{"compound": "gas-phase dissociative electron attachment e⁻ + TiMeCl2 → TiMeCl⁻ + Cl", "method": "B2GP-PLYP-D3(BJ)//ωB97X-D3(BJ)", "remark": "not checked against measurements; a ground state's spin is unsure; spin-contaminated", "0 K thermochemical limit for the reaction [eV]": 4.06}
{"compound": "the gas-phase ion-pair formation e⁻ + RhH(chd) → RhH⁻ + chd⁺ + e⁻", "system": "chd: 1,3-cyclohexadiene", "method": "r2SCAN-D4//ωB97X-D3(BJ)", "remark": "not checked against measurements; the double hybrid and the other functionals disagree", "0 K thermochemical limit for the reaction [eV]": 9.15}
{"compound": "capture of a free electron by vapor-phase RuH(PF₃)₃ with dissociation to RuH(PF₃)₂⁻ + PF₃", "method": "PBE0-D3(BJ)//ωB97X-D3(BJ)", "remark": "not checked against measurements", "0 K thermochemical limit for the reaction [eV]": -0.39}
{"compound": "electron-induced loss of a singly charged hydrogen cation from gas-phase BH₂(AsH₃) leaving neutral BH(AsH₃) and 2 free electrons", "method": "ωB97M-V//ωB97X-D3(BJ)", "remark": "not checked against measurements; a ground state's spin is unsure; a species has a lower, rearranged form; the neutral has a lower form", "0 K thermochemical limit for the reaction [eV]": 17.78}
{"compound": "the gas-phase dissociative electron attachment e⁻ + ZrHF → ZrH + F⁻", "method": "PBE0-D3(BJ)//ωB97X-D3(BJ)", "remark": "not checked against measurements; a ground state's spin is unsure", "0 K thermochemical limit for the reaction [eV]": 3.38}
{"compound": "dissociative electron ionisation of an isolated SO(OH)₂ molecule into SO(OH)⁺, neutral OH and 2 outgoing electrons", "system": "parent molecule: sulfurous acid", "method": "PBE0-D3(BJ)//ωB97X-D3(BJ)", "remark": "not checked against measurements", "0 K thermochemical limit for the reaction [eV]": 11.96}
{"compound": "gas-phase dissociative ionization e⁻ + AuMe2(PMe3) → AuMe(PMe3)⁺ + CH3 + 2 e⁻", "method": "B2GP-PLYP-D3(BJ)//ωB97X-D3(BJ)", "remark": "not checked against measurements", "0 K thermochemical limit for the reaction [eV]": 7.89}
{"compound": "the gas-phase dissociative electron attachment e⁻ + ZrCp2Cl → ZrCpCl + Cp⁻", "method": "ωB97M-V//ωB97X-D3(BJ)", "remark": "not checked against measurements", "0 K thermochemical limit for the reaction [eV]": 2.78}
{"compound": "gas-phase dissociative electron attachment e⁻ + Hf(NMe2)(OH) → Hf(OH)⁻ + NMe2", "method": "CCSD(T)//ωB97X-D3(BJ)", "remark": "not checked against measurements", "0 K thermochemical limit for the reaction [eV]": 4.03}
{"compound": "RuCl₂⁺ formation from gas-phase RuOCl₂ (e⁻ + RuOCl₂ → RuCl₂⁺ + O + 2e⁻)", "method": "PBE0-D3(BJ)//ωB97X-D3(BJ)", "remark": "not checked against measurements; a ground state's spin is unsure", "0 K thermochemical limit for the reaction [eV]": 13.70}
{"compound": "gas-phase dissociative ionization e⁻ + Te(SiMe3)Cl → Te(SiMe3)⁺ + Cl + 2 e⁻", "method": "CCSD(T)//ωB97X-D3(BJ)", "remark": "not checked against measurements", "0 K thermochemical limit for the reaction [eV]": 10.50}
{"compound": "gas-phase dissociative electron attachment e⁻ + MgMe(NH2) → Mg(NH2) + CH3⁻", "method": "ωB97M-V//ωB97X-D3(BJ)", "remark": "not checked against measurements", "0 K thermochemical limit for the reaction [eV]": 2.81}
{"compound": "the gas-phase dissociative ionization e⁻ + ZnEt(NCO) → ZnEt + NCO⁺ + 2 e⁻", "method": "ωB97M-V//ωB97X-D3(BJ)", "remark": "not checked against measurements", "0 K thermochemical limit for the reaction [eV]": 16.22}
{"compound": "gas-phase dissociative ionization e⁻ + SiH2Et2 → SiH2Et⁺ + C2H5 + 2 e⁻", "method": "r2SCAN-D4//ωB97X-D3(BJ)", "remark": "not checked against measurements", "0 K thermochemical limit for the reaction [eV]": 10.46}
{"compound": "gas-phase dissociative ionization e⁻ + Si(SiMe3)F3 → Si(SiMe3)F2⁺ + F + 2 e⁻", "method": "ωB97M-V//ωB97X-D3(BJ)", "remark": "not checked against measurements", "0 K thermochemical limit for the reaction [eV]": 13.43}
{"compound": "capture of a free electron by vapor-phase TiCl₃(NH₂) with dissociation to TiCl₃⁻ + NH₂", "method": "B2GP-PLYP-D3(BJ)//ωB97X-D3(BJ)", "remark": "not checked against measurements", "0 K thermochemical limit for the reaction [eV]": 1.51}
{"compound": "gas-phase ion-pair formation e⁻ + Mo(EtCp)(CO)(NO) → Mo(CO)(NO)⁺ + EtCp⁻ + e⁻", "method": "PBE0-D3(BJ)//ωB97X-D3(BJ)", "remark": "not checked against measurements; the double hybrid and the other functionals disagree", "0 K thermochemical limit for the reaction [eV]": 9.97}
{"compound": "WO₂Br⁻ + Br dissociation channel of electron attachment to an isolated WO₂Br₂ molecule", "method": "r2SCAN-D4//ωB97X-D3(BJ)", "remark": "not checked against measurements", "0 K thermochemical limit for the reaction [eV]": 1.76}
{"compound": "gas-phase dissociative electron attachment e⁻ + RhCp(C2Me2)(CO) → RhCp(CO)⁻ + MeC≡CMe", "system": "C2Me2: 2-butyne", "method": "PBE0-D3(BJ)//ωB97X-D3(BJ)", "remark": "not checked against measurements", "0 K thermochemical limit for the reaction [eV]": 0.44}
{"compound": "gas-phase dissociative ionization e⁻ + TeMe(SiH3) → TeMe + SiH3⁺ + 2 e⁻", "method": "r2SCAN-D4//ωB97X-D3(BJ)", "remark": "not checked against measurements", "0 K thermochemical limit for the reaction [eV]": 10.81}
{"compound": "the gas-phase dissociative ionization e⁻ + SiCl3(O2CH) → SiCl2(O2CH)⁺ + Cl + 2 e⁻", "method": "ωB97M-V//ωB97X-D3(BJ)", "remark": "not checked against measurements", "0 K thermochemical limit for the reaction [eV]": 11.39}
{"compound": "gas-phase formation of the bare Au⁺ ion via e⁻ + Au(NH₃) → Au⁺ + NH₃ + 2e⁻", "method": "r2SCAN-D4//ωB97X-D3(BJ)", "remark": "not checked against measurements", "0 K thermochemical limit for the reaction [eV]": 10.32}
{"compound": "gas-phase ion-pair formation e⁻ + MgH(iPr) → Mg(iPr)⁺ + H⁻ + e⁻", "method": "B2GP-PLYP-D3(BJ)//ωB97X-D3(BJ)", "remark": "not checked against measurements", "0 K thermochemical limit for the reaction [eV]": 8.52}
{"compound": "gas-phase dissociative ionization e⁻ + BMe2 → BMe⁺ + CH3 + 2 e⁻", "method": "r2SCAN-D4//ωB97X-D3(BJ)", "remark": "not checked against measurements", "0 K thermochemical limit for the reaction [eV]": 11.78}
{"compound": "the gas-phase dissociative electron attachment e⁻ + ZrCp2Me2 → ZrCp2Me⁻ + CH3", "method": "PBE0-D3(BJ)//ωB97X-D3(BJ)", "remark": "not checked against measurements; a ground state's spin is unsure", "0 K thermochemical limit for the reaction [eV]": 2.37}
{"compound": "the gas-phase dissociative ionization e⁻ + Ti(vinyl)Cl3 → Ti(vinyl)Cl2⁺ + Cl + 2 e⁻", "method": "r2SCAN-D4//ωB97X-D3(BJ)", "remark": "not checked against measurements", "0 K thermochemical limit for the reaction [eV]": 11.90}
{"compound": "Zn(OH)⁻ + F dissociation channel of electron attachment to an isolated ZnF(OH) molecule", "method": "B2GP-PLYP-D3(BJ)//ωB97X-D3(BJ)", "remark": "not checked against measurements", "0 K thermochemical limit for the reaction [eV]": 3.71}
{"compound": "electron-impact ion-pair formation from gas-phase IrOCl₄ giving IrCl₄⁺ and O⁻", "method": "CCSD(T)//ωB97X-D3(BJ)", "remark": "not checked against measurements; some of this molecule's thresholds have a large triples correction", "0 K thermochemical limit for the reaction [eV]": 11.10}
{"compound": "gas-phase dissociative electron attachment e⁻ + MgCl(NHtBu) → Mg(NHtBu)⁻ + Cl", "method": "ωB97M-V//ωB97X-D3(BJ)", "remark": "not checked against measurements", "0 K thermochemical limit for the reaction [eV]": 3.83}
{"compound": "gas-phase dissociative ionization e⁻ + Sn(OH)(Me-amd) → Sn(OH) + Me-amd⁺ (rearranged) + 2 e⁻", "system": "Me-amd: N,N'-dimethylacetamidinato", "method": "B2GP-PLYP-D3(BJ)//ωB97X-D3(BJ)", "remark": "not checked against measurements", "0 K thermochemical limit for the reaction [eV]": 11.75}
{"compound": "gas-phase dissociative electron attachment e⁻ + pyrrolidine → NC4H8 + H⁻", "method": "CCSD(T)//ωB97X-D3(BJ)", "remark": "not checked against measurements", "0 K thermochemical limit for the reaction [eV]": 3.15}
{"compound": "the gas-phase dissociative electron attachment e⁻ + SnH3(SiMe3) → SnH3⁻ + SiMe3", "method": "r2SCAN-D4//ωB97X-D3(BJ)", "remark": "not checked against measurements", "0 K thermochemical limit for the reaction [eV]": 0.90}